Calculated properties

Task: estimate the ωB97X-D3(BJ) result for the reactant complex of the gas-phase protolysis MoH2Cp2 + CH3OH → MoH(CH3O)Cp2 + H2 (S = 0).
Answer: S − ΣS(free reactants) at 298 K, 1 bar -136.4 J/(mol K) and overall charge on the first reactant's atoms by Hirshfeld (stockholder) partitioning 0.08 e